crystal; space group; system; method; remark; result; experimental value
trigonal ZrTi2Pt3Si3; P3m1; -; HLE16; -; directionally averaged hole effective mass (harmonic mean) 0.733 m₀; -
monoclinic C14H24Sn2; C2/m; -; r2SCAN+D3(BJ); doubtful; directionally averaged hole effective mass (harmonic mean) 2.488 m₀; -
triclinic C6H8O4; P1; under biaxial strain of +3.6% in the (010) plane, other dimensions fixed; SCAN+rVV10; doubtful; directionally averaged hole effective mass (harmonic mean) 5.146 m₀; -
tetragonal KNa2PO4; I-42m; -; r2SCAN; doubtful; directionally averaged hole effective mass (harmonic mean) 4.465 m₀; -
orthorhombic Li2AuTaSe2S2; Fmm2; at the lattice parameters of Li2AgTaSe2S2; LDA; -; directionally averaged hole effective mass (harmonic mean) 0.943 m₀; -
tetragonal Ba2InO3F; P4/nmm; -; r2SCAN; -; directionally averaged hole effective mass (harmonic mean) 0.857 m₀; -
trigonal Pb3HfMn2O9; P-3m1; -; rSCAN; -; "directionally averaged hole effective mass (harmonic mean) 0.584 m₀; maximum local spin moment 2.711 Bohr magnetons"; -
monoclinic C12H6Se6; C2/c; -; r2SCAN+D3(BJ); doubtful; directionally averaged hole effective mass (harmonic mean) 3.693 m₀; -
trigonal RaMnTeO6; P312; -; SCAN; -; "directionally averaged hole effective mass (harmonic mean) 2.599 m₀; modulus of rigidity (Hill average) 40.01 GPa; Young's modulus (Voigt–Reuss–Hill average) 105.7 GPa; elastic stiffness c11 209.2 GPa; elastic stiffness c12 99.24 GPa; elastic stiffness c13 53.96 GPa"; -
tetragonal AsGaO2S; P4mm; -; MS1; -; directionally averaged hole effective mass (harmonic mean) 0.586 m₀; -
rhombohedral In3GaAl3P7; R3m; (0001)-plane biaxial strain: -2%; PBEsol; -; "directionally averaged hole effective mass (harmonic mean) 0.292 m₀; ΔE vs. the undeformed cell 9.469 meV per atom; average in-plane normal stress (+ tensile, − compressive) -3.427 GPa"; -
monoclinic ordered As2Se0.25S1.25Te1.5; Pm; -; vdW-DF-cx; -; directionally averaged hole effective mass (harmonic mean) 0.393 m₀; -
monoclinic C16H6Cl2N4; P21/c; -; r2SCAN+D3(BJ); doubtful; directionally averaged hole effective mass (harmonic mean) 3.172 m₀; -
monoclinic C8H18N4O6; P21/c; at 1 gigapascals; HSE06+D3(BJ); doubtful; directionally averaged hole effective mass (harmonic mean) 6.558 m₀; -
6H-SiC; -; -; HLE17; -; "directionally averaged hole effective mass (harmonic mean) 0.623 m₀; median optical transition energy E_med 8.158 eV"; hole mass = 1 m_e (6H, p-type, Hall measurements)
orthorhombic LaSeCl; Pmmn; at the lattice parameters of YSeCl; r2SCAN+D3(BJ); doubtful; directionally averaged hole effective mass (harmonic mean) 0.557 m₀; -